Rb2NaAmI6 [R-3m]; r²SCAN+rVV10; volume 45.2 Å³ per atom
K2Pd(SO4)2 [P-1]; r²SCAN + SOC; valence spin splitting 0.00 meV; valence spin splitting coefficient α 0.00 eV Å; conduction spin splitting 0.00 meV; conduction spin splitting coefficient α 0.00 eV Å